DFT results

scalar-relativistic r²SCAN gives a two-atom system of uncharged Ar and Ag in free space (lowest electronic state found, unrestricted calculation) a net number of unpaired spins (0.6 Å apart) of 1, a net number of unpaired spins (0.7 Å apart) of 1, a net number of unpaired spins (0.8 Å apart) of 1, a net number of unpaired spins (0.9 Å apart) of 1, a net number of unpaired spins (1 Å apart) of 1 and a net number of unpaired spins (1.1 Å apart) of 1. HSE06 gives the Na_Mo defect in 2H-MoS2 (remark: a lower state may be missing) a transition level above valence band (-1/-2) of 0.89 eV and a transition level below conduction band (-1/-2) of 0.55 eV. HSE06 ΔSCF on r²SCAN+rVV10 geometries gives an F atom (in F5W; bonded to W, and to Zn of the surface) of the adsorbed product of the step O-H* + WF6 → O-WF5* + HF on (0001) face of wurtzite-structure ZnO after hydroxylation, carrying 5.6 OH bridges per nm² (at a coverage of 0.92/nm²) (remark: its lab check passed, but had no case like this; the slab has an unscreened polarization field; the slab's own field lowers the top's lines by roughly 0.2 eV against the substrate's; the product may have lower forms) a core-level F 1s binding energy (from the vacuum level of the adsorbate-free surface, calibrated to one measured line) of 687.59 eV. r²SCAN-D4//ωB97X-D3(BJ) predicts that the neutral F loss channel in DEA to gaseous HfF4(PH3) leaving HfF3(PH3)⁻ as a loosely bound complex (remark: not checked against measurements) has a thermochemical threshold energy at 0 K of 6.16 eV. RPA@PBEsol//r²SCAN+rVV10 predicts that EtOH adsorbed on α-cristobalite SiO2(101) with 4.9 single silanols per nm² (molecular adsorbate, areal density 0.61 nm⁻²) (remark: the same calculation in CCSD(T)-corrected RPA+rSE missed its lab check) has an adsorption energy (negative if bound) of -0.73 eV. RPBE//rev-vdW-DF2 gives cleavage of hydrogen from surface-bound Ta(CH3), with Ta(CH2) and H both staying adsorbed, on TaSi2(10-12) terminated by silicon (remark: the barrier may be too low, as DFT didn't follow the whole path) an activation barrier from the adsorbed reactant of 1.21 eV. DD-RSH-CAM predicts that the Al_i defect in ferroelectric NbLiO3 (R3c) (remark: a lower state may be missing; the guest may have taken a host atom's site; this method missed its lab check) has a transition level above valence band (+3/+2) of 5.01 eV, a transition level below conduction band (+3/+2) of 1.28 eV, a transition level above valence band (+2/+1) of 5.80 eV and a transition level below conduction band (+2/+1) of 0.49 eV. HSE06 predicts that H interstitial near the amorphous Al2O3/amorphous InGaZn4O7 interface (z = 4.5 Å into a-Al2O3 (z = 0 at interface 1), nearest bonded atoms 1 O at q = +1 and 2 Al at q = -1) (remark: one site in one model; one charge is only metastable; this method missed its lab check) has a transition level above valence band of amorphous InGaZn4O7 (+1/0) of 5.59 eV, a transition level below conduction band of amorphous InGaZn4O7 (+1/0) of -3.11 eV, a transition level above valence band of amorphous Al2O3 (+1/0) of 5.70 eV, a transition level below conduction band of amorphous Al2O3 (+1/0) of -0.26 eV, a transition level above valence band of amorphous InGaZn4O7 (+1/-1) of 3.71 eV and a transition level below conduction band of amorphous InGaZn4O7 (+1/-1) of -1.24 eV. r2SCAN gives N on O's site next to a vacancy of O in Si2N2O (Cmc21) (charge -1, Cs symmetry, local vibrational mode: the 2nd highest of 2, in a phonon gap) (remark: its lab check passed, but had no case like this; the structure may be metastable in r2SCAN; may lie within the host's longitudinal optical band) a harmonic wavenumber of 795 cm-1 and a harmonic wavenumber (¹⁵N in place of ¹⁴N at the defect's N) of 791 cm-1. RPBE at r²SCAN's lattice gives the H_i defect in ordered Hf0.5Zr0.5O2 (Pc) (polar orthorhombic phase, Hf and Zr in alternate (001) planes, charge -1, C1 symmetry, local vibrational mode: the 3rd highest of 3) a harmonic wavenumber (96-site cell, one k-point) of 1058 cm-1. r²SCAN-D4//ωB97X-D3(BJ) gives ion-pair production in the gas phase (e + GaH2Cl → GaHCl⁺ + H⁻ + e) (remark: not checked against measurements) a thermochemical threshold energy at 0 K of 10.19 eV. LDA gives the α-PbO2-type polymorph of TiO2 with 1 Ca-for-Ti and 2 F-for-O substitutions in 8 f.u. (most stable arrangement identified, cell fully relaxed at 0 GPa) (remark: the same calculation in r2SCAN+rVV10 missed its lab check; these methods wrongly put other TiO2 phases below rutile; the α-PbO2-type cell's phonons weren't tested) an energy relative to the rutile phase of -26.9 meV per formula unit.